First-principles data

formula, symmetry, case, method, remark, result
"dried amorphous SiO2, with strained, exposed Si and 1.4 free OH per nm²", -, "reaction O-H* + HfCl4 → O-HfCl3* + HCl at a full inhibitor layer of aniline (bound by aniline → C6H6N* + H*; 1.4 per nm²), 1.45 nm² cell, gas at 10 Pa", transition-state theory on ωB97M-V//r²SCAN+rVV10, not checked against measurements; one patch of a glass that a learned potential made; the slab has a lower form; with estimated vibrations, "lg(r_net / s⁻¹) per site, competing pathways excluded, T = 150 °C 4.0; lg(r_net / s⁻¹) per site, competing pathways excluded, T = 250 °C 4.1; lg(r_net / s⁻¹) per site, competing pathways excluded, T = 350 °C 3.9"
amorphous Al2O3 surface bearing 7.2 OH groups per nm², -, "reaction Mo(CO)6 → Mo(CO)5* + CO at a full inhibitor layer of 2,2,6,6-tetramethyl-3,5-heptanedione (enol) (bound by Hthd + OH* → C11H19O2* + H2O; 1.8 per nm²), at a gas pressure of 10 Pa, in a 1.11 nm² simulation cell", transition-state theory on HSE06-D3(BJ)//r²SCAN+rVV10, "not checked against measurements; a structure isn't fully relaxed; from a constrained structure, not a true saddle; one patch of a glass that a learned potential made; the slab has a lower form; with estimated vibrations", "log10 of the surface reaction rate constant relative to the adsorbed state, k in s⁻¹, T = 250 °C -36.9"
Ir(111)/Si-terminated 3C-SiC(111) coincidence interface containing B, -, "solute coverage 1 atom per 0.77 nm², 4:3 coincidence cell, 30° rotation, SiC strained 1.9% and 1.9%", PBEsol, "the same calculation in r2SCAN missed its lab check; an idealized interface, with no sites tried inside the SiC; the conductor would break within itself first", "Rice-Wang ΔW_sep per solute, solute retained on the cleaved Ir surface (< 0 embrittling) -0.04 eV"
Cu2O, "Pn-3m, #224", "point defect H_i, μ_i = μ_i(pure element) for every species", r²SCAN with HSE06 band edges, not checked against measurements, E_form (E_F at midgap) 0.96 eV; lowest-formation-energy charge state at midgap 0.00 e